compound; space group; theory; surface formation energy [J/m2]
triclinic V2Cr2Tl3KCl10F2 (010) surface; #1; r²SCAN; 0.13